Al2GaIn3P6 (space group #8) by vdW-DF3-opt2 => calculated largest Eg near the Fermi energy 1.151 eV, calculated occupied-unoccupied gap 1.151 eV